Computed values

formula & method & remark & formation energy relative to CH$_{4}$(g), NH$_{3}$(g) and H$_{2}$(g) [eV] \\
\hline
CH$_{3}$C(CH$_{3}$)N on Cu(111) & RPBE//rev-vdW-DF2 & the same calculation in rev-vdW-DF2 missed its lab check & 3.83 \\